Calculated properties

Formula; Case; Method; Remark; ¹⁷O QCC (C_Q) [MHz]; η (EFG)
a-InGaZnO₄; "O atom (bonded to 3 In and 1 Ga; 3.08 Å from the defect) at an O vacancy (charge 0; the missing O was bonded to 1 In, 1 Ga and 1 Zn; nearest metals Ga at 1.8 Å, In at 2.1 Å, Zn at 2.4 Å, Ga at 2.8 Å and Ga at 3.2 Å)"; r²SCAN; "such values missed their lab check; a learned potential made the glass; it may ionize in a larger cell"; -1.13; 0.74